Calculated properties

hexagonal Mg2PtSn intermetallic in P6_3/mmc
functional: r2SCAN
theoretical VBM–CBM gap: 0.00 eV

cubic Zr3VN4 (zirconium vanadium nitride) in Pm-3m
functional: HSE06
remark: not the ground state
theoretical VBM–CBM gap: 0.00 eV

orthorhombic YAlC (yttrium aluminum carbide) in Cmcm
functional: HSE06
theoretical VBM–CBM gap: 0.00 eV

rhombohedral TaVCrC2 (tantalum vanadium chromium carbide) in R3m, (11-20)-oriented surface, 4.5 Å film
functional: HISS
theoretical VBM–CBM gap: 0.00 eV

orthorhombic Cd4HgS4Te in Imm2, (1 0 0)-oriented surface, 8.5 Å film
functional: r2SCAN+rVV10
theoretical VBM–CBM gap: 1.17 eV

monoclinic Nb2TaV2Al intermetallic in C2/m
functional: HSE06
theoretical VBM–CBM gap: 0.00 eV

Pd2Te3, (10-10) film, about 11 Å thick, with Se for the outermost Te
functional: PBEsol
theoretical VBM–CBM gap: 0.00 eV

Sc3Pt2 intermetallic, (10-10)-cut slab, about 12 Å thick, with Pd for the outermost Pt
functional: LDA
theoretical VBM–CBM gap: 0.00 eV

monoclinic Cd2HgSe2Te in Cm, (0 1 0)-oriented surface, 8.8 Å film
functional: HISS
theoretical VBM–CBM gap: 2.16 eV

monoclinic TlHfSe2Cl in P2_1/m, (0 1 0)-oriented surface, 11.3 Å film
functional: PBEsol
theoretical VBM–CBM gap: 1.50 eV

rhombohedral La2PtAl6Si4 (lanthanum platinum aluminum silicide) in R-3m, (10-11)-oriented surface, 7.2 Å film
functional: HSE06
theoretical VBM–CBM gap: 0.00 eV

tetragonal Pb4SSe2Te in P4/mmm
functional: HSE06
theoretical VBM–CBM gap: 0.49 eV

orthorhombic MgLa2 intermetallic in Cmcm, (0 0 1)-oriented surface, 14.3 Å film
functional: r2SCAN+SOC
theoretical VBM–CBM gap: 0.00 eV

orthorhombic ordered Sc0.5In0.5N in Pmma, (0 1 0)-oriented surface, 8.1 Å film
functional: HISS
theoretical VBM–CBM gap: 1.19 eV

cubic YGaF6 (yttrium gallium fluoride) in Fm-3m, (0 0 1)-oriented surface, 16.2 Å film
functional: HSE06
theoretical VBM–CBM gap: 7.32 eV

trigonal aluminum selenide in P3m1, two-dimensional structure, 2 layers
functional: HSE06+D3(BJ)
remark: doubtful
theoretical VBM–CBM gap: 0.18 eV
observed: bulk Al2Se3 (α): band gap 3.1 eV

ScGa in Cmcm, (100) surface, 7.9 Å film
functional: r2SCAN
theoretical VBM–CBM gap: 0.00 eV

PtIn2 in I4/mcm
functional: HSE06
theoretical VBM–CBM gap: 0.00 eV

CdInSbS in R3m, (11-20) surface, 6.6 Å film
functional: TM
theoretical VBM–CBM gap: 1.19 eV

CrIr in P4/mmm, (110) surface, 16.8 Å film
functional: TASK
remark: doubtful
theoretical VBM–CBM gap: 0.00 eV

orthorhombic Ti5VPd3 intermetallic in Fmm2
functional: HSE06
theoretical VBM–CBM gap: 0.00 eV

Ta4Pt in I4/m
functional: r2SCAN+D3(BJ)+SOC
theoretical VBM–CBM gap: 0.00 eV

monoclinic Tl2SnF2Br4 in C2/m
functional: LDA
theoretical VBM–CBM gap: 1.98 eV

tetragonal IrNi2 intermetallic in I4/mmm, (0 0 1)-oriented surface, 20.6 Å film
functional: PBEsol
theoretical VBM–CBM gap: 0.00 eV